TaBeGa [#12] | derived from VASP (r2SCAN) and from the RPA on formation and cohesion (on r2SCAN's orbitals) | random-phase approximation energy of formation relative to the DFT value 0.00 eV/atom
Ag2HgSiTe4 [I-4] | derived from our DFT code (r2SCAN) and from the RPA on formation and cohesion (on r2SCAN's orbitals) | random-phase approximation energy of formation relative to the DFT value 0.021 eV/atom
rock-salt SrTe [#225] | derived from our DFT code (r2SCAN) and from the RPA on formation and cohesion (on r2SCAN's orbitals) | random-phase approximation energy of formation relative to the DFT value 0.021 eV/atom
Cs$_2$S$_3$ [#36] | derived from our DFT code (r2SCAN) and from the RPA on formation and cohesion (on r2SCAN's orbitals) | random-phase approximation energy of formation relative to the DFT value -0.04 eV/atom
Ti$_5$VC$_6$ [#12] | derived from our DFT code (r2SCAN) and from the RPA on formation and cohesion (on r2SCAN's orbitals) | random-phase approximation energy of formation relative to the DFT value 0.061 eV/atom
Nowotny–Juza LiMgAs | derived from VASP (r2SCAN) and from the RPA on formation and cohesion (on r2SCAN's orbitals) | random-phase approximation energy of formation relative to the DFT value 0.007 eV/atom
Ti$_4$Os$_3$Be [#123] | derived from VASP (r2SCAN) and from the RPA on formation and cohesion (on r2SCAN's orbitals) | random-phase approximation energy of formation relative to the DFT value 0.084 eV/atom
Sc$_3$Se$_2$S$_2$ [#12] | derived from ABINIT (r2SCAN) and from the RPA on formation and cohesion (on r2SCAN's orbitals) | random-phase approximation energy of formation relative to the DFT value 0.059 eV/atom
LiY$_6$S$_8$ [#225] | derived from our DFT code (r2SCAN) and from the RPA on formation and cohesion (on r2SCAN's orbitals) | random-phase approximation energy of formation relative to the DFT value 0.029 eV/atom
Rb$_2$HfF$_6$ [#164] | derived from our DFT code (r2SCAN) and from the RPA on formation and cohesion (on r2SCAN's orbitals) | random-phase approximation energy of formation relative to the DFT value 0.081 eV/atom
YNi$_2$Ga$_3$ [#191] | derived from VASP (r2SCAN) and from the RPA on formation and cohesion (on r2SCAN's orbitals) | random-phase approximation energy of formation relative to the DFT value -0.013 eV/atom
GaAsO$_4$ [#20] | derived from our DFT code (r2SCAN) and from the RPA on formation and cohesion (on r2SCAN's orbitals) | random-phase approximation energy of formation relative to the DFT value -0.09 eV/atom
Sc$_5$AlSe$_4$ [#87] | derived from our DFT code (r2SCAN) and from the RPA on formation and cohesion (on r2SCAN's orbitals) | random-phase approximation energy of formation relative to the DFT value 0.055 eV/atom
TlY4S3 [P63/mmc] | derived from our DFT code (r2SCAN) and from the RPA on formation and cohesion (on r2SCAN's orbitals) | random-phase approximation energy of formation relative to the DFT value 0.021 eV/atom
Cu$_3$GaS$_4$ [#121] | derived from VASP (r2SCAN) and from the RPA on formation and cohesion (on r2SCAN's orbitals) | random-phase approximation energy of formation relative to the DFT value 0.056 eV/atom
Ti$_2$ZnN [#63] | derived from our DFT code (r2SCAN) and from the RPA on formation and cohesion (on r2SCAN's orbitals) | random-phase approximation energy of formation relative to the DFT value 0.127 eV/atom
Mg2Ge [P63/mmc] | derived from our DFT code (r2SCAN) and from the RPA on formation and cohesion (on r2SCAN's orbitals) | random-phase approximation energy of formation relative to the DFT value -0.004 eV/atom
AlSb [F-43m] | derived from our DFT code (r2SCAN) and from the RPA on formation and cohesion (on r2SCAN's orbitals) | random-phase approximation energy of formation relative to the DFT value -0.06 eV/atom
LiSrGaN$_2$ [#12] | derived from our DFT code (r2SCAN) and from the RPA on formation and cohesion (on r2SCAN's orbitals) | random-phase approximation energy of formation relative to the DFT value 0.024 eV/atom
Ru$_4$Pt$_3$ [#139] | derived from VASP (r2SCAN) and from the RPA on formation and cohesion (on r2SCAN's orbitals) | random-phase approximation energy of formation relative to the DFT value 0.00 eV/atom
NiCuAl [#63] | derived from ABINIT (r2SCAN) and from the RPA on formation and cohesion (on r2SCAN's orbitals) | random-phase approximation energy of formation relative to the DFT value 0.032 eV/atom
PdTe$_5$ [#164] | derived from our DFT code (r2SCAN) and from the RPA on formation and cohesion (on r2SCAN's orbitals) | random-phase approximation energy of formation relative to the DFT value 0.01 eV/atom
Sr$_2$FePdO$_6$ [#148] | derived from our DFT code (r2SCAN) and from the RPA on formation and cohesion (on r2SCAN's orbitals) | random-phase approximation energy of formation relative to the DFT value 0.066 eV/atom
Zr2Mo2C3 [C2/m] | derived from our DFT code (r2SCAN) and from the RPA on formation and cohesion (on r2SCAN's orbitals) | random-phase approximation energy of formation relative to the DFT value -0.006 eV/atom